DFT results

EV93 gives the (110) facet of O1 Sc4 (space group Cmce, no. 64) (11.2 Å thick) a work function φ of 2.60 eV.
DFT-r2SCAN gives the (001) facet of Au1 Pt1 W1 (space group P4/nmm, no. 129) (12.3 Å thick) an electronic DOS in a window of about ±0.2 eV centered on the Fermi energy of 0.336 states/eV per atom.
DFT-PBEsol gives TaV2Ru (space group F-43m) an electronic DOS in a window of about ±0.2 eV centered on the Fermi energy of 0.627 states/eV per atom, a mean Fermi velocity ⟨vF⟩ of 4.462 10⁵ m/s, a Voigt–Reuss–Hill shear modulus of 92.87 GPa, a VRH Young's modulus of 247.0 GPa, a C11 of 415.8 GPa and a C12 of 155.1 GPa.
DFT-r2SCAN gives the (100) surface of BaPtSi3 (space group I4mm) (11.0 Å film) a work function φ of 3.54 eV.